[MS1] MgAg6Al in P4/mmm, neutral Al vacancy, 32-atom cell: density of states within about 0.4 eV of the Fermi energy = 0.288 states/eV per atom
[DFT (r2SCAN)] tetragonal Mg₂Co₂Ge in P4/mbm, substitutional indium on the germanium site, with 12.5% indium (remark: doubtful: the cells may be in different spin or electronic states, so their differences needn't come from the stated change): density of states within about 0.4 eV of the Fermi energy = 0.506 states/eV per atom, spin polarization ratio near the Fermi energy = 4.84 %, M_tot per cell = 1.73 μ_B, maximum local spin moment = 1.397 μ_B
[DFT (r2SCAN)] hexagonal HfZrCGe in P6̄m2, substitutional niobium on the zirconium site, 1 in every 8 substituted: density of states within about 0.4 eV of the Fermi energy = 0.365 states/eV per atom
[DFT (r2SCAN)] L21 NbCo₂Al, substitutional magnesium on the cobalt site, with 6.25% magnesium: density of states within about 0.4 eV of the Fermi energy = 0.230 states/eV per atom, spin polarization ratio near the Fermi energy = 71.17 %, M_tot per cell = 15 μ_B, maximum local spin moment = 1.292 μ_B
[BEEF-vdW] trigonal HfZrNb₂N₄ in P3m1, neutral hafnium monovacancy, 32-atom host supercell: density of states within about 0.4 eV of the Fermi energy = 0.325 states/eV per atom
[N12] tetragonal V₄GaGe in P4/mmm, substitutional tin on the germanium site, 1 in every 4 substituted: density of states within about 0.4 eV of the Fermi energy = 0.788 states/eV per atom
[r²SCAN+rVV10] Cu2C3S3 in P-1, Si substituting for C (site 3 of 3), 1 in 12: density of states within about 0.4 eV of the Fermi energy = 0.218 states/eV per atom
[DFT (LDA)] rocksalt uranium antimonide, substitutional zirconium on the uranium site, 1 in every 16 substituted: density of states within about 0.4 eV of the Fermi energy = 3.364 states/eV per atom, spin polarization ratio near the Fermi energy = 80.01 %, M_tot per cell = 37.65 μ_B, maximum local spin moment = 2.193 μ_B
[LAK] tetragonal HfZrAg₂ in P4mm: density of states within about 0.4 eV of the Fermi energy = 0.489 states/eV per atom
[TPSS] trigonal TaNbCN in P3m1: density of states within about 0.4 eV of the Fermi energy = 0.509 states/eV per atom
[DFT (PBEsol)] triclinic YScAgHg₃ in P1 (remark: doubtful: the cells may differ in a second way, such as a distortion that only some of them made, so their differences needn't come from the stated change): density of states within about 0.4 eV of the Fermi energy = 0.521 states/eV per atom
[LAK] tetragonal Hf₃Te in I4̄: density of states within about 0.4 eV of the Fermi energy = 0.564 states/eV per atom